DFT results

We ran HSE06 on r²SCAN geometries on a Zn atom (bonded to 4 O at 1.96 to 2.04 Å) in amorphous In-Ga-Zn oxide (In:Ga:Zn = 1:1:2) (defect-free, quenched sample 1) (remark: such values missed their lab check; a learned potential made the glass) and found that its C_Q(⁶⁷Zn) is 9.6 MHz.
We ran RPBE//r²SCAN+rVV10 on the etch step *Mo + *Cl → MoCl(g) (the Mo is an adatom, and takes Cl from the terrace) on Mo(110) whose terrace holds 0.9 Cl atoms per nm² (1.12 nm² surface cell) (remark: not checked against measurements; the open-shell product is less sure) and found that its E_rxn to the isolated products is 4.73 eV and its ΔE_des of the gaseous product is 4.20 eV.